Crystal  Symmetry  Case  Method  Remark  Result
Cu3Ti-type Cu3Sn  -  -  GGA-PBEsol  -  mean density of states in a window of roughly ±0.4 eV centred on EF 0.264 states/eV per atom
theta-tantalum nitride  -  Ti(Ta), 1/18 substitution  GGA-PBEsol  -  mean density of states in a window of roughly ±0.4 eV centred on EF 0.226 states/eV per atom
La6In2O  Fm-3m  neutral La-on-In antisite, 36-atom cell  HSEsol  -  mean density of states in a window of roughly ±0.4 eV centred on EF 0.821 states/eV per atom
Mg3Ag3Zn2  P-1  -  GGA-PBEsol  -  mean density of states in a window of roughly ±0.4 eV centred on EF 0.266 states/eV per atom
Ni4AgIn  F-43m  -  vdW-DF-cx  not the ground state; doubtful  mean density of states in a window of roughly ±0.4 eV centred on EF 1.047 states/eV per atom
SnGe11  R3  P substituting for Ge (site 2 of 7), 1 in 44  GGA-PBEsol  -  mean density of states in a window of roughly ±0.4 eV centred on EF 0.169 states/eV per atom
Hf3Zr2C3N2  P1  -  HSE  -  mean density of states in a window of roughly ±0.4 eV centred on EF 0.183 states/eV per atom
Ta2Ru3  I4/mmm  neutral Ta vacancy, 25-atom cell  vdW-DF-cx  doubtful: the average over energy may be far from the value at the Fermi level itself, and can even change the other way  mean density of states in a window of roughly ±0.4 eV centred on EF 0.739 states/eV per atom
Co3CuS8  R-3  Al(Co), 1/6 substitution  GGA-PBEsol  -  mean density of states in a window of roughly ±0.4 eV centred on EF 0.475 states/eV per atom; spin polarization near EF 20.26 %; M_tot per cell 2.744 μ_B; largest local magnetic moment (spin contribution) 0.750 μ_B
anti-CdI2-type Ti2O  P-3m1  -  r²SCAN+rVV10  -  mean density of states in a window of roughly ±0.4 eV centred on EF 0.353 states/eV per atom
ScNi9Ge2  P4/mmm  -  optPBE-vdW  -  mean density of states in a window of roughly ±0.4 eV centred on EF 0.782 states/eV per atom
V2PdAgS4  P-3m1  neutral Pd-on-S antisite (next to 1 Ag and 3 V), 32-atom cell  GGA-PBEsol  -  mean density of states in a window of roughly ±0.4 eV centred on EF 0.421 states/eV per atom
AgBi3Te4  I4/mmm  -  BLYP  -  mean density of states in a window of roughly ±0.4 eV centred on EF 0.503 states/eV per atom
ZrTiWTe6  P312  -  HSE  -  mean density of states in a window of roughly ±0.4 eV centred on EF 0.429 states/eV per atom
Sr3Pt  P312  Au substituting for Pt, 1 in 6  r²SCAN+SOC  -  mean density of states in a window of roughly ±0.4 eV centred on EF 0.656 states/eV per atom
PtAgF6  R-3  neutral Ag-on-Pt antisite, 32-atom cell  HSEsol  -  mean density of states in a window of roughly ±0.4 eV centred on EF 0.249 states/eV per atom